Relaxed structures from a DFT study of Mn on Si's site at the 30° Shockley partial in Si (Fd-3m)

They can include metastable forms and reference structures, such as a clean host or a free molecule. Learned potentials proposed many of the starting structures, and made any amorphous part.

The defect in the perfect supercell (MnSi575, net moment 3 μB), relaxed in r2SCAN:
576
Lattice="20.0042 -18.8602 0 20.0042 18.8602 0 0 0 15.3993" pbc="T T T"
Si 20.004 -16.507 0
Si 22.227 -15.72 0
Si 15.558 -13.366 0
Si 22.225 -13.363 0.001
Si 17.78 -12.579 0.001
Si 24.447 -12.575 0.002
Si 11.115 -10.221 0
Si 17.779 -10.221 0.001
Si 24.446 -10.218 0.002
Si 13.336 -9.435 0
Si 20.002 -9.435 0.002
Si 26.667 -9.427 0.004
Si 13.336 -7.077 0
Si 19.997 -7.077 0.002
Si 26.618 -7.071 0.029
Si 8.894 -6.289 0
Si 15.557 -6.29 0.001
Si 22.218 -6.289 0.005
Si 28.819 -6.277 0.042
Si 8.892 -3.931 0
Si 15.557 -3.932 0.001
Si 22.22 -3.932 0.003
Si 28.867 -3.923 0.015
Si 4.449 -3.144 -0.001
Si 11.114 -3.144 0
Si 17.779 -3.146 0.001
Si 24.441 -3.145 0.005
Si 31.089 -3.137 0.018
Si 4.448 -0.787 0
Si 11.114 -0.786 0
Si 17.78 -0.789 0.001
Si 24.444 -0.788 0.003
Si 31.105 -0.779 0.01
Si 37.787 -0.792 -0.001
Si 0.001 -0.004 -0.001
Si 6.67 0.001 0
Si 13.336 0.001 0
Si 20.002 -0.003 0.001
Si 26.666 -0.001 0.004
Si 33.336 -0.014 -0.001
Si 33.339 2.347 -0.001
Si 6.67 2.359 0
Si 13.336 2.359 -0.001
Si 20.004 2.354 0
Si 26.669 2.356 0.001
Si 8.892 3.147 0
Si 15.56 3.14 -0.001
Si 22.226 3.141 0
Si 28.893 3.139 0.002
Si 35.561 3.135 0
Si 8.892 5.506 0
Si 22.228 5.498 -0.001
Si 28.895 5.497 0
Si 24.451 6.284 0
Si 31.118 6.281 0
Si 24.453 8.642 -0.001
Si 26.675 9.427 -0.001
Si 26.677 11.785 -0.001
Si 18.892 -15.722 1.925
Si 18.892 -13.364 1.926
Si 25.561 -13.36 1.926
Si 14.447 -12.579 1.925
Si 21.114 -12.578 1.926
Si 14.447 -10.221 1.925
Si 21.112 -10.221 1.927
Si 27.782 -10.214 1.927
Si 10.004 -9.434 1.924
Si 16.669 -9.435 1.926
Si 23.334 -9.433 1.929
Si 30.005 -9.427 1.925
Si 10.005 -7.076 1.924
Si 16.667 -7.077 1.926
Si 23.313 -7.076 1.939
Si 29.996 -7.07 1.924
Si 12.226 -6.289 1.924
Si 18.888 -6.291 1.928
Si 25.525 -6.286 1.95
Si 32.223 -6.288 1.891
Si 5.56 -3.931 1.924
Si 12.224 -3.931 1.925
Si 18.889 -3.933 1.927
Si 25.546 -3.929 1.934
Si 32.225 -3.932 1.924
Si 34.45 -3.15 1.921
Si 7.782 -3.144 1.924
Si 14.446 -3.145 1.925
Si 21.11 -3.146 1.928
Si 27.767 -3.138 1.938
Si 1.113 -0.788 1.924
Si 7.781 -0.786 1.925
Si 14.446 -0.787 1.925
Si 21.112 -0.789 1.926
Si 27.774 -0.782 1.933
Si 34.451 -0.793 1.924
Si 3.335 -0.002 1.924
Si 10.003 0.001 1.925
Si 16.669 -0.003 1.925
Si 23.334 -0.002 1.928
Si 29.997 0.003 1.935
Si 36.674 -0.006 1.923
Si 3.335 2.356 1.925
Si 10.003 2.359 1.925
Si 16.67 2.355 1.924
Si 23.337 2.355 1.926
Si 30.003 2.359 1.929
Si 36.674 2.351 1.925
Si 5.557 3.143 1.925
Si 12.225 3.146 1.924
Si 18.893 3.14 1.924
Si 25.559 3.141 1.927
Si 32.228 3.136 1.925
Si 12.224 5.505 1.923
Si 18.895 5.497 1.923
Si 25.562 5.498 1.925
Si 32.23 5.494 1.925
Si 7.779 6.289 1.926
Si 14.449 6.283 1.921
Si 21.118 6.284 1.924
Si 27.785 6.283 1.925
Si 14.453 8.642 1.92
Si 21.121 8.641 1.923
Si 27.786 8.64 1.924
Si 16.676 9.427 1.918
Si 23.343 9.428 1.923
Si 16.688 11.783 1.923
Si 23.346 11.785 1.923
Si 18.908 12.571 1.922
Si 25.567 12.572 1.924
Si 18.895 14.928 1.922
Si 21.118 15.715 1.923
Si 20.005 -16.506 3.85
Si 11.115 -10.221 3.85
Si 13.335 -7.076 3.85
Si 8.896 -6.289 3.848
Si 8.893 -3.931 3.849
Si 35.563 -3.933 3.846
Si 4.448 -3.145 3.849
Si 11.114 -3.144 3.85
Si 4.447 -0.787 3.849
Si 11.114 -0.786 3.85
Si 17.78 -0.79 3.849
Si 37.786 -0.79 3.849
Si 0.001 -0.004 3.849
Si 6.67 0 3.85
Si 13.336 0.001 3.85
Si 33.339 -0.006 3.85
Si 13.335 2.359 3.849
Si 20.004 2.354 3.849
Si 15.559 3.141 3.848
Si 22.226 3.141 3.85
Si 35.562 3.138 3.85
Si 15.56 5.5 3.847
Si 22.229 5.497 3.848
Si 11.114 6.289 3.85
Si 17.783 6.284 3.847
Si 24.452 6.284 3.849
Si 31.119 6.281 3.85
Si 11.112 8.647 3.85
Si 17.785 8.642 3.846
Si 24.454 8.641 3.848
Si 13.336 9.431 3.84
Si 20.009 9.428 3.846
Si 26.677 9.427 3.849
Si 13.333 11.788 3.834
Si 20.014 11.785 3.847
Si 26.68 11.785 3.847
Si 15.558 12.571 3.837
Si 22.235 12.572 3.848
Si 22.23 14.929 3.848
Si 17.782 15.713 3.847
Si 22.227 -15.719 3.85
Si 15.558 -13.365 3.85
Si 22.227 -13.362 3.851
Si 17.78 -12.578 3.851
Si 24.449 -12.575 3.851
Si 17.78 -10.221 3.851
Si 24.448 -10.217 3.853
Si 13.336 -9.434 3.85
Si 20.001 -9.434 3.852
Si 26.671 -9.43 3.853
Si 19.993 -7.077 3.857
Si 26.668 -7.073 3.856
Si 15.556 -6.29 3.851
Si 22.211 -6.289 3.862
Si 28.894 -6.288 3.857
Si 15.556 -3.932 3.85
Si 22.219 -3.932 3.855
Si 28.891 -3.931 3.854
Si 17.778 -3.147 3.851
Si 24.44 -3.143 3.858
Si 31.115 -3.149 3.853
Si 24.444 -0.787 3.855
Si 31.116 -0.791 3.853
Si 20.002 -0.003 3.85
Si 26.666 0.001 3.857
Si 6.669 2.357 3.85
Si 26.67 2.357 3.853
Si 33.34 2.351 3.85
Si 8.891 3.145 3.85
Si 28.893 3.142 3.854
Si 8.891 5.502 3.85
Si 28.895 5.499 3.852
Si 18.893 -15.721 5.775
Si 18.893 -13.363 5.775
Si 25.562 -13.36 5.776
Si 14.447 -12.579 5.775
Si 21.115 -12.577 5.776
Si 14.447 -10.221 5.775
Si 21.115 -10.219 5.777
Si 27.784 -10.215 5.778
Si 10.005 -9.434 5.775
Si 16.668 -9.434 5.776
Si 23.337 -9.432 5.778
Si 10.004 -7.076 5.774
Si 16.663 -7.077 5.777
Si 23.336 -7.075 5.78
Si 30.006 -7.072 5.784
Si 12.225 -6.289 5.775
Si 18.882 -6.29 5.779
Si 25.561 -6.289 5.783
Si 32.23 -6.29 5.772
Si 5.56 -3.93 5.773
Si 12.224 -3.931 5.775
Si 18.887 -3.933 5.777
Si 25.558 -3.932 5.78
Si 32.228 -3.934 5.778
Si 7.782 -3.144 5.774
Si 14.445 -3.144 5.775
Si 21.108 -3.145 5.778
Si 27.782 -3.147 5.781
Si 34.452 -3.149 5.774
Si 1.113 -0.788 5.774
Si 7.781 -0.786 5.774
Si 14.446 -0.786 5.775
Si 21.111 -0.788 5.776
Si 27.782 -0.79 5.779
Si 34.452 -0.792 5.774
Si 3.336 -0.002 5.774
Si 10.003 0.001 5.775
Si 16.669 -0.004 5.773
Si 23.333 -0.001 5.778
Si 30.006 -0.007 5.779
Si 36.675 -0.005 5.774
Si 3.335 2.356 5.775
Si 10.003 2.359 5.775
Si 16.671 2.352 5.771
Si 23.336 2.356 5.776
Si 30.006 2.352 5.777
Si 36.675 2.352 5.775
Si 5.558 3.143 5.775
Si 12.225 3.145 5.775
Si 18.893 3.139 5.773
Si 25.559 3.143 5.777
Si 32.229 3.137 5.775
Si 12.225 5.503 5.775
Si 18.896 5.496 5.771
Si 25.562 5.499 5.775
Si 32.229 5.495 5.775
Si 7.78 6.288 5.776
Si 14.448 6.287 5.771
Si 21.119 6.283 5.772
Si 27.784 6.284 5.776
Si 14.449 8.646 5.768
Si 21.122 8.64 5.77
Si 27.786 8.642 5.774
Si 10.003 9.431 5.778
Si 16.673 9.428 5.769
Si 23.344 9.428 5.771
Si 16.671 11.785 5.765
Si 23.353 11.785 5.768
Si 18.897 12.571 5.768
Si 25.572 12.572 5.771
Si 18.895 14.928 5.772
Si 21.118 15.714 5.773
Si 20.005 -16.506 7.7
Si 22.228 -15.719 7.7
Si 15.559 -13.365 7.7
Si 22.228 -13.361 7.701
Si 17.781 -12.578 7.7
Si 24.45 -12.574 7.701
Si 11.114 -10.221 7.7
Si 17.78 -10.221 7.701
Si 24.45 -10.217 7.702
Si 13.336 -9.435 7.7
Si 20.002 -9.434 7.701
Si 26.673 -9.43 7.704
Si 13.334 -7.077 7.701
Si 19.997 -7.077 7.7
Si 26.675 -7.073 7.709
Si 8.894 -6.289 7.699
Si 15.554 -6.29 7.702
Si 22.218 -6.289 7.7
Si 28.902 -6.289 7.718
Si 8.892 -3.931 7.699
Si 15.555 -3.932 7.701
Si 22.221 -3.932 7.701
Si 28.894 -3.932 7.707
Si 35.566 -3.934 7.698
Si 31.119 -3.153 7.708
Si 4.449 -3.144 7.698
Si 11.114 -3.144 7.7
Si 17.777 -3.146 7.701
Si 24.443 -3.145 7.701
Si 4.448 -0.786 7.699
Si 11.113 -0.786 7.7
Si 17.779 -0.789 7.7
Si 24.445 -0.787 7.701
Si 31.118 -0.794 7.704
Si 37.787 -0.79 7.699
Si 0.001 -0.003 7.699
Si 6.67 0 7.7
Si 13.335 0.001 7.7
Si 20.001 -0.002 7.701
Si 26.668 -0.001 7.701
Si 33.34 -0.007 7.7
Si 6.67 2.358 7.7
Si 13.335 2.359 7.7
Si 20.003 2.355 7.699
Si 26.67 2.356 7.7
Si 33.34 2.351 7.7
Si 8.892 3.145 7.7
Si 15.561 3.137 7.695
Si 22.225 3.141 7.7
Si 28.894 3.139 7.7
Si 35.563 3.138 7.7
Si 8.892 5.503 7.702
Si 15.564 5.492 7.69
Si 22.228 5.498 7.698
Si 28.896 5.497 7.7
Si 11.115 6.29 7.701
Si 17.786 6.282 7.694
Si 24.451 6.285 7.699
Si 31.118 6.281 7.7
Si 11.116 8.647 7.703
Si 17.79 8.639 7.691
Si 24.453 8.642 7.697
Si 13.34 9.429 7.698
Si 20.012 9.427 7.693
Si 26.676 9.428 7.699
Si 13.34 11.786 7.704
Si 20.029 11.784 7.681
Si 26.678 11.785 7.698
Si 15.566 12.569 7.694
Si 22.245 12.572 7.689
Si 22.232 14.93 7.697
Si 17.784 15.713 7.698
Si 18.893 -15.721 9.625
Si 18.892 -13.364 9.625
Si 25.563 -13.358 9.626
Si 14.447 -12.579 9.625
Si 21.115 -12.577 9.626
Si 14.447 -10.221 9.625
Si 21.114 -10.22 9.626
Si 27.786 -10.213 9.629
Si 10.004 -9.434 9.625
Si 16.669 -9.435 9.626
Si 23.336 -9.432 9.627
Si 10.003 -7.076 9.625
Si 16.666 -7.077 9.626
Si 23.325 -7.075 9.624
Si 12.224 -6.289 9.625
Si 18.888 -6.29 9.626
Si 25.544 -6.287 9.622
Si 5.56 -3.93 9.623
Si 12.224 -3.931 9.625
Si 18.889 -3.933 9.626
Si 25.551 -3.93 9.626
Si 32.233 -3.941 9.635
Si 34.454 -3.151 9.626
Si 7.782 -3.144 9.624
Si 14.445 -3.145 9.626
Si 21.11 -3.146 9.626
Si 27.773 -3.142 9.625
Si 1.115 -0.787 9.623
Si 7.781 -0.786 9.625
Si 14.446 -0.787 9.625
Si 21.112 -0.789 9.625
Si 27.777 -0.786 9.626
Si 34.453 -0.794 9.624
Si 3.337 0 9.624
Si 10.003 0.001 9.625
Si 16.669 -0.003 9.624
Si 23.334 -0.002 9.626
Si 30.001 -0.005 9.624
Si 36.675 -0.006 9.624
Si 3.336 2.357 9.625
Si 10.003 2.36 9.626
Si 16.67 2.354 9.622
Si 23.337 2.355 9.624
Si 30.005 2.353 9.626
Si 36.675 2.351 9.624
Si 5.559 3.144 9.625
Si 12.225 3.148 9.626
Si 18.893 3.14 9.623
Si 25.559 3.141 9.625
Si 32.229 3.135 9.626
Si 12.226 5.507 9.627
Si 18.895 5.498 9.621
Si 25.561 5.498 9.624
Si 32.229 5.494 9.626
Si 7.782 6.29 9.627
Si 14.456 6.272 9.614
Si 21.118 6.284 9.622
Si 27.784 6.283 9.625
Si 14.464 8.625 9.608
Si 21.121 8.641 9.62
Si 27.786 8.641 9.624
Si 10.006 9.434 9.63
Si 16.683 9.424 9.615
Si 23.343 9.428 9.622
Si 16.724 11.78 9.591
Si 23.346 11.786 9.62
Si 18.932 12.571 9.604
Si 25.567 12.572 9.623
Si 18.899 14.928 9.621
Si 21.12 15.716 9.622
Si 30.017 -7.07 9.65
Si 32.249 -6.298 9.656
Si 20.005 -16.506 11.549
Si 22.228 -15.719 11.55
Si 11.114 -10.221 11.549
Si 13.336 -9.435 11.55
Si 13.335 -7.077 11.55
Si 26.647 -7.07 11.547
Si 8.893 -6.289 11.549
Si 8.892 -3.931 11.549
Si 35.568 -3.943 11.545
Si 31.101 -3.153 11.548
Si 4.449 -3.144 11.548
Si 11.114 -3.144 11.55
Si 4.449 -0.786 11.549
Si 11.114 -0.786 11.55
Si 17.78 -0.789 11.549
Si 37.788 -0.791 11.548
Si 0.002 -0.003 11.549
Si 6.671 0.002 11.55
Si 13.336 2.359 11.55
Si 20.003 2.355 11.549
Si 15.56 3.139 11.548
Si 22.226 3.141 11.549
Si 35.562 3.135 11.55
Si 15.564 5.495 11.545
Si 22.228 5.498 11.548
Si 28.895 5.497 11.55
Si 17.786 6.283 11.546
Si 24.451 6.284 11.549
Si 31.118 6.281 11.55
Si 17.791 8.639 11.543
Si 24.453 8.642 11.547
Si 13.364 9.412 11.532
Si 20.012 9.427 11.545
Si 26.675 9.427 11.549
Si 13.459 11.756 11.528
Si 20.02 11.784 11.541
Si 26.676 11.785 11.548
Si 15.637 12.562 11.51
Si 22.239 12.572 11.546
Si 22.231 14.929 11.547
Si 17.784 15.712 11.548
Si 15.558 -13.367 11.55
Si 22.227 -13.362 11.55
Si 17.78 -12.579 11.55
Si 24.449 -12.574 11.551
Si 17.78 -10.221 11.55
Si 24.449 -10.217 11.553
Si 20.002 -9.434 11.551
Si 26.671 -9.427 11.553
Si 19.998 -7.077 11.551
Si 15.557 -6.29 11.55
Si 22.218 -6.289 11.551
Si 28.864 -6.282 11.555
Si 15.556 -3.932 11.55
Si 22.22 -3.932 11.551
Si 28.876 -3.928 11.552
Si 17.779 -3.146 11.55
Si 24.442 -3.145 11.552
Si 24.444 -0.788 11.551
Si 31.111 -0.789 11.551
Si 13.335 0.001 11.55
Si 20.002 -0.003 11.55
Si 26.667 -0.001 11.551
Si 33.337 -0.014 11.55
Si 33.339 2.347 11.551
Si 6.671 2.36 11.55
Si 26.669 2.356 11.55
Si 8.893 3.149 11.551
Si 28.893 3.139 11.55
Si 8.896 5.509 11.552
Si 11.117 6.304 11.554
Si 11.124 8.668 11.558
Mn 32.2 -6.334 13.414
Si 18.89 -15.725 13.474
Si 18.89 -13.366 13.475
Si 25.563 -13.356 13.476
Si 14.447 -12.58 13.475
Si 21.113 -12.578 13.475
Si 14.447 -10.222 13.475
Si 21.113 -10.22 13.476
Si 27.79 -10.203 13.478
Si 10.004 -9.434 13.474
Si 16.669 -9.435 13.475
Si 23.335 -9.432 13.477
Si 30.012 -9.387 13.479
Si 10.004 -7.076 13.474
Si 16.667 -7.077 13.475
Si 23.327 -7.075 13.477
Si 29.905 -7.017 13.527
Si 12.225 -6.289 13.475
Si 18.888 -6.29 13.476
Si 25.546 -6.287 13.48
Si 5.56 -3.93 13.473
Si 12.224 -3.931 13.475
Si 18.889 -3.933 13.476
Si 25.549 -3.93 13.478
Si 32.183 -3.91 13.497
Si 34.434 -3.181 13.471
Si 7.782 -3.144 13.474
Si 14.446 -3.145 13.475
Si 21.11 -3.146 13.476
Si 27.771 -3.142 13.48
Si 1.114 -0.788 13.473
Si 7.781 -0.786 13.474
Si 14.446 -0.787 13.475
Si 21.112 -0.789 13.475
Si 27.775 -0.786 13.477
Si 34.445 -0.809 13.473
Si 3.337 -0.001 13.474
Si 10.003 0.001 13.475
Si 16.669 -0.003 13.475
Si 23.334 -0.002 13.476
Si 30 -0.005 13.477
Si 36.67 -0.014 13.473
Si 36.67 2.347 13.474
Si 3.336 2.357 13.475
Si 10.003 2.36 13.475
Si 16.671 2.354 13.473
Si 23.336 2.355 13.475
Si 30.004 2.353 13.475
Si 5.559 3.145 13.475
Si 12.225 3.147 13.474
Si 18.893 3.14 13.474
Si 25.559 3.141 13.475
Si 32.227 3.135 13.475
Si 12.227 5.506 13.474
Si 18.896 5.497 13.472
Si 25.561 5.499 13.474
Si 32.229 5.494 13.475
Si 7.782 6.296 13.476
Si 14.454 6.28 13.471
Si 21.118 6.284 13.473
Si 27.784 6.283 13.474
Si 14.461 8.635 13.465
Si 21.121 8.641 13.471
Si 27.786 8.641 13.474
Si 16.683 9.424 13.469
Si 23.343 9.428 13.473
Si 16.698 11.78 13.462
Si 23.346 11.785 13.472
Si 18.914 12.569 13.47
Si 25.567 12.572 13.473
Si 18.897 14.927 13.472
Si 21.119 15.715 13.472
Si 35.564 -3.937 15.396
Si 15.563 5.496 15.397
Si 11.114 6.297 15.397
Si 17.785 6.283 15.397
Si 17.79 8.64 15.395
Si 11.113 8.657 15.396
Si 13.343 9.422 15.384
Si 20.012 9.427 15.397
Si 13.384 11.775 15.393
Si 20.018 11.784 15.397
Si 15.589 12.568 15.388
Si 22.238 12.572 15.398
Si 22.231 14.929 15.398
Si 17.782 15.712 15.395
